hydroxylated monoclinic ZrO2(-111), with 4.5 bridging OH per nm², tetrakis(dimethylamido)zirconium adsorbed on a full inhibitor layer of acetic acid (bound by AcOH + OH* → C2H3O2* + H2O; 4.5 per nm²), 1.33 nm² cell
functional: optB88-vdW//r2SCAN+rVV10
remark: not checked against measurements
molecular adsorption energy, E(surface + molecule) − E(surface) − E(molecule): -1.19 eV

bare TiN(100), reaction C6H18NSi2* → CH3* + C5H15NSi2* at a full inhibitor layer of hexamethyldisilazane (bound by SiMe3(NHSiMe3) → Si2C6H18N* + ½ H2; 1.7 per nm²), 1.78 nm² cell
functional: RPBE//r2SCAN+rVV10
remark: r2SCAN+rVV10 missed its lab check on layers' densities and losses; an unconfirmed saddle; the saddle may be that of another motion
activation energy: 2.08 eV

clean (0001) facet of Co, reaction C5H14NSi* → CH3* + C4H11NSi* at a full inhibitor layer of (dimethylamino)trimethylsilane (bound by SiMe3(NMe2) → SiC5H14N* + ½ H2; 2.0 per nm²), simulation cell cross-section 1.47 nm²
functional: transition-state theory on optB88-vdW//r2SCAN+rVV10
remark: r2SCAN+rVV10 missed its lab check on layers' densities and losses; with estimated vibrations
Arrhenius activation energy E_a,f of the forward step, T = 250 °C: 0.99 eV
log10(k_f/s⁻¹) at 250 °C: 3.0
log10 of the forward turnover frequency in s⁻¹ at 250 °C, neglecting the reverse reaction: 3.0

a-Ta2O5 with a surface OH coverage of 4.7 per nm², reaction O-H* + MoCl5 → O-MoCl4* + HCl at a full inhibitor layer of butanethiol (bound by BuSH + OH* → C4H9S* + H2O; 3.1 per nm²), less one molecule per cell,, lateral cell area 1.27 nm², under 10 Pa of gas
functional: transition-state theory on rev-vdW-DF2//r2SCAN+rVV10
remark: not checked against measurements; from a constrained structure, not a true saddle; one patch of a glass that a learned potential made; the products lie above the transition state; the slab has a lower form; with estimated vibrations
log10(net TOF / s⁻¹) at 250 °C, without competing reactions: 2.5
log10(net TOF / s⁻¹) at 400 °C, without competing reactions: 2.0
log10(net TOF / s⁻¹) at 550 °C, without competing reactions: 1.6

bare TiN(100) versus amorphous SiO2 with 4.1 OH per nm², initial uptake of hydridodimethylaluminium with no inhibitor, precursor at 10 Pa
functional: transition-state theory on optB88-vdW//r2SCAN+rVV10 (no better than guessing on published processes)
remark: r2SCAN+rVV10 missed its lab check on sticking probabilities; first steps on ideal surfaces, not a film's selectivity; one patch of a glass that a learned potential made; the slab has a lower form; this approach missed its lab check on selectivity; uptake on TiN(100) may be too high
log₁₀(r(TiN(100))/r(SiO2)), T = 150 °C: 0.0
log₁₀(r(TiN(100))/r(SiO2)), T = 250 °C: 0.0

bare TiSi2(001) in the C54 phase, reaction Ru(C6H6)(chd) → C12H13Ru* + H* (by C-H scission; Ru(C6H6)(chd) = (benzene)(1,3-cyclohexadiene)ruthenium), simulation cell cross-section 1.57 nm²
functional: r2SCAN+rVV10
remark: the slab has a lower form
Bader charge of the reacting Ti atom at the transition state: 1.39 e
Bader charge of the reacting C atom at the transition state: -0.41 e
Bader charge of the reacting H atom at the transition state: -0.40 e

clean (0001) facet of Ru, reaction Si(NCO)4 → Si(NCO)3* + NCO*, lateral cell area 1.01 nm², under 10 Pa of gas
functional: transition-state theory on optB88-vdW//r2SCAN+rVV10
remark: r2SCAN+rVV10 missed its lab check on sticking probabilities; a lower path may exist; the product can fall back, so it assumes a further step that takes 1 s
log10(net TOF / s⁻¹) at 150 °C, without competing reactions: -2.6
log10(net TOF / s⁻¹) at 250 °C, without competing reactions: -1.8
log10(net TOF / s⁻¹) at 350 °C, without competing reactions: -1.6
log10(net TOF / s⁻¹) at 450 °C, without competing reactions: -3.4

bare Mo(110), reaction [C6H6N]* + Si(OH)(OtBu)3 → OH* + [C6H6N]Si(OtBu)3* (Si(OH)(OtBu)3 = tris(tert-butoxy)(hydroxy)silane) at a full inhibitor layer of aniline (bound by aniline → C6H6N* + ½ H2; 2.6 per nm²), 1.54 nm² cell, gas at 10 Pa
functional: transition-state theory on r2SCAN+rVV10
remark: not checked against measurements; the product can fall back, so it assumes a further step that takes 1 s; with estimated vibrations
log10(net TOF / s⁻¹) at 150 °C, without competing reactions: -21.3
log10(net TOF / s⁻¹) at 250 °C, without competing reactions: -18.1
log10(net TOF / s⁻¹) at 350 °C, without competing reactions: -17.4

clean (110) facet of W, reaction SiH2(NEt2)2 → SiH(NEt2)2* + H* (SiH2(NEt2)2 = bis(diethylamino)silane) at a full inhibitor layer of aniline (bound by aniline → C6H6N* + ½ H2; 2.7 per nm²), lateral cell area 1.48 nm², under 10 Pa of gas
functional: transition-state theory on rev-vdW-DF2//r2SCAN+rVV10
remark: not checked against measurements; assumes that the H is carried off; from a constrained structure, not a true saddle; the top may be a constrained point on the way into the layer; with estimated vibrations
log10(net TOF / s⁻¹) at 150 °C, without competing reactions: -1.9
log10(net TOF / s⁻¹) at 250 °C, without competing reactions: -2.1
log10(net TOF / s⁻¹) at 350 °C, without competing reactions: -2.1

a-HfO2 with a surface OH coverage of 6.7 per nm², reaction InCp → In* + C5H5* (InCp = (cyclopentadienyl)indium), simulation cell cross-section 1.19 nm²
functional: ωB97M-V//r2SCAN+rVV10
remark: not checked against measurements; one patch of a glass that a learned potential made
E(adsorbed products) − E(separated reactants): -0.44 eV

clean (111) facet of Cu, reaction [C4H9S]* + Ru(tmm)(CO)3 → [C4H9S]Ru(tmm)(CO)2* + CO (Ru(tmm)(CO)3 = tricarbonyl(trimethylenemethane)ruthenium) at a full inhibitor layer of diethyl sulfide (bound by Et2S → C4H9S* + ½ H2; 2.7 per nm²), lateral cell area 1.48 nm², under 10 Pa of gas
functional: transition-state theory on rev-vdW-DF2//r2SCAN+rVV10
remark: not checked against measurements; an unconfirmed saddle; the separated products may be too high; with estimated vibrations
log10(net TOF / s⁻¹) at 150 °C, without competing reactions: -17.4
log10(net TOF / s⁻¹) at 250 °C, without competing reactions: -14.3
log10(net TOF / s⁻¹) at 350 °C, without competing reactions: -12.1

TiC(100) (clean surface), reaction Ru(EtCp)2 → Ru(EtCp)* + EtCp* (Ru(EtCp)2 = bis(ethylcyclopentadienyl)ruthenium), lateral cell area 1.21 nm², under 10 Pa of gas
functional: transition-state theory on optB88-vdW//r2SCAN+rVV10
remark: r2SCAN+rVV10 missed its lab check on sticking probabilities; a structure isn't fully relaxed; crowded by its periodic images; with estimated vibrations
log10(net TOF / s⁻¹) at 150 °C, without competing reactions: -12.9
log10(net TOF / s⁻¹) at 250 °C, without competing reactions: -10.7
log10(net TOF / s⁻¹) at 350 °C, without competing reactions: -9.1
log10(net TOF / s⁻¹) at 450 °C, without competing reactions: -8.2